According to vdW-DF-cx, CsNiCl3 (P63/mmc) (+2.4% uniaxial strain along [0001], other dimensions held) has a net magnetic moment of 0.4 μB per atom.